DFT results

Within DFT (r2SCAN), intermetallic TaMoAuAl₅ in Pmm2, no. 25 (+0.5% isotropic strain within the (100) plane) is found to have a calculated energy gap of 0.0 eV.